Compound & Symmetry & Case & Functional & Remark & Result \\
\hline
2H-niobium diselenide & P63/mmc & shear strain of +1.5% between the [1-100] and [0001] directions & r2SCAN+D3(BJ) & - & density of states N(E) averaged over approximately EF ± 0.2 eV 0.927 states/eV per atom; ΔE vs. the undeformed cell 0.118 meV/atom; shear component of the stress tensor 0.110 GPa \\
triclinic AlPOS3 & P1 & - & MACE-MPA-0 (machine-learned potential) & - & bulk elastic modulus 24 GPa \\
rhombohedral SrPbSn2O6 & R3 & - & optB88-vdW & - & E_form -2.07 eV atom⁻¹ \\
orthorhombic Y3GaSe2 & Immm & (001)-plane biaxial strain: -2% & HSE03 & - & density of states N(E) averaged over approximately EF ± 0.2 eV 0.168 states/eV per atom; ΔE vs. the undeformed cell 8.818 meV/atom; average in-plane stress (σxx + σyy)/2 (tensile > 0) -2.954 GPa \\
monoclinic Fr2Li3I4Br & C2/m & - & PBEsol & - & computed electronic band gap 3.67 eV \\
tetragonal LuMo5 & P4/mmm & +1% strain along [100], no Poisson relaxation & PET-OMAD-S (machine-learned potential) & - & lowest Γ-point phonon frequency excluding acoustic modes (imaginary reported as negative) 74.02 cm^-1 \\
LuScN2 & P3m1 & - & PBEsol & - & E_form -1.98 eV atom⁻¹ \\
tetragonal Ag3Cu & P4/mmm & - & r2SCAN & - & V/N 15.9 Å3/atom \\
monoclinic ordered LiAgSe0.25S0.75 & Cm & - & PBEsol & - & reciprocal of the direction-averaged inverse hole effective mass 0.297 m₀; G_Hill 19.51 GPa; polycrystalline Young's modulus (Hill) 51.90 GPa; highest zone-center phonon frequency of the computed cell 415.0 cm^-1; ΔH_mix relative to LiAgS (Pmn21) and LiAgSe (Pmn21) 1.650 meV/atom; ν_VRH 0.330 \\
tetragonal Ta2Ru & P4/mmm & - & LDA & - & density of states N(E) averaged over approximately EF ± 0.2 eV 0.800 states/eV per atom \\
hexagonal ordered Cu3In0.5Al0.5 & P-6m2 & - & PBEsol & - & E_form -0.08 eV atom⁻¹ \\
CoNi2In3 & P4/mmm & - & HSE06 & - & E_form -0.14 eV atom⁻¹ \\
CuAlSeS & Cc & - & Hartree-Fock & - & G_Hill 28.59 GPa; polycrystalline Young's modulus (Hill) 72.36 GPa; highest zone-center phonon frequency of the computed cell 433.0 cm^-1; ΔH_mix relative to CuAlSe2 (I-42d) and CuAlS2 (I-42d) 6.555 meV/atom; ν_VRH 0.265; longitudinal acoustic velocity (polycrystalline average) 4.951 km/s \\
tetragonal AgSc4Zr & P4/mmm & - & MACE-MPA-0 (machine-learned potential) & - & bulk elastic modulus 52 GPa \\
tetragonal ScAu2Zn & P4/mmm & - & PBEsol & - & elastic Debye temperature θD 210.6 K \\
tetragonal LaYIr2B2N2 & P4mm & - & HSE06 & doubtful: it includes the strain energy of another functional's geometry & E_form -1.22 eV atom⁻¹ \\